When hydridodimethylaluminium adsorbed on a full inhibitor layer of (dimethylamino)trimethylsilane (bound by SiMe3(NMe2) + H* → SiC3H9* + C2H7N; 2.8 per nm²), less one molecule per cell, on amorphous SiO2 surface with an OH density of 4.1 nm⁻² (surface cell area 1.45 nm², p = 10 Pa) is calculated with transition-state theory on optB88-vdW//r2SCAN+rVV10 (remark: not checked against measurements; one patch of a glass that a learned potential made; the slab has a lower form; with estimated vibrations), the log10 of the equilibrium fractional coverage by the intact molecule, ignoring reactions (250 °C) is -5.3. When the reaction [C2H4S2]H* + Hf(NMe2)4 → [C2H4S2]Hf(NMe2)3* + HNMe2 (Hf(NMe2)4 = tetrakis(dimethylamido)hafnium) at a full inhibitor layer of 1,2-ethanedithiol (bound by ethanedithiol + OH* → C2H5S2* + H2O; 3.3 per nm²), less one molecule per cell, on amorphous HfO2 surface with an OH density of 6.7 nm⁻² (1.19 nm² supercell) is calculated with r2SCAN+rVV10 (remark: one patch of a glass that a learned potential made), the Bader charge of the reacting S atom at the transition state is -0.38 e, the Bader charge of the reacting H atom at the transition state is 0.25 e, the Bader charge of the reacting Hf atom at the transition state is 2.42 e and the Bader charge of the reacting N atom at the transition state is -1.23 e. We ran r2SCAN+rVV10 on the reaction HfCp(OMe)3 → Hf(C5H5)(OMe)2* + OMe* (HfCp(OMe)3 = (cyclopentadienyl)trimethoxohafnium) at a full inhibitor layer of acetylacetone (enol) (bound by Hacac → C5H7O2* + ½ H2; 2.7 per nm²) on bare Cu(111) slab (1.48 nm² supercell) (remark: an unconfirmed saddle; the inhibitors move aside, over an unknown barrier) and found that its reacting Hf-O distance at the transition state is 3.24 Å and its reacting O-Cu distance at the transition state is 2.03 Å. We ran transition-state theory on optB88-vdW//r2SCAN+rVV10 on the reaction Mo(CO)6 → Mo(CO)5* + CO* at a full inhibitor layer of butylphosphonic acid (bound by BuPO3H2 → PC4H10O3* + ½ H2; 5.6 per nm²) on bare TiN(100) (1.78 nm² cell, gas at 10 Pa) (remark: not checked against measurements; a surface atom is drawn up, over an unknown barrier; from a constrained structure, not a true saddle; its electronic state is in doubt; the final products' energy is unknown; with estimated vibrations) and found that its log10 of the net rate per site in s⁻¹, ignoring competing reactions (150 °C) is -102.7, its log10 of the net rate per site in s⁻¹, ignoring competing reactions (250 °C) is -83.5 and its log10 of the net rate per site in s⁻¹, ignoring competing reactions (350 °C) is -70.4. We ran r2SCAN+rVV10 on the reaction Hf(NMe2)4 → C8H23HfN4* + H* (by C-H scission; Hf(NMe2)4 = tetrakis(dimethylamido)hafnium) at a full inhibitor layer of acetone (bound by acetone → C3H5O* + ½ H2; 4.7 per nm²), less one molecule per cell, on bare W(110) slab (1.48 nm² supercell) (remark: not checked against measurements) and found that its transition-state energy (relative to the separated reactants) is -0.16 eV, its activation barrier (from the adsorbed state) is 0.79 eV, its shift of the transition-state energy by the inhibitor (inhibited less uninhibited surface, each at its best site) is 3.46 eV and its reaction energy (from the separated reactants to the adsorbed products) is -0.79 eV. We ran transition-state theory on optB88-vdW//r2SCAN+rVV10 on the reaction Si(OH)(OtBu)3 → C12H27O4Si* + H* (by O-H scission; Si(OH)(OtBu)3 = tris(tert-butoxy)(hydroxy)silane) at a full inhibitor layer of aniline (bound by aniline → C6H6N* + ½ H2; 1.9 per nm²), less one molecule per cell, on bare Ru(0001) slab (surface cell area 1.57 nm², p = 10 Pa) (remark: not checked against measurements; an unconfirmed saddle; other bonds change too; with estimated vibrations) and found that its log10 of the reverse rate constant in s⁻¹ (250 °C) is 12.0.